{"compound": "bare W(110)", "system": "reaction Mo(C6H6)2 → C12H11Mo* + H* (by C-H scission) at a full inhibitor layer of acetylacetone (enol) (bound by Hacac → C5H7O2* + ½ H2; 2.7 per nm²), 1.48 nm² cell", "method": "r²SCAN+rVV10", "reacting C-H distance at the transition state [Å]": 1.50, "reacting H-W distance at the transition state [Å]": 1.80, "reacting C-W distance at the transition state [Å]": 2.32}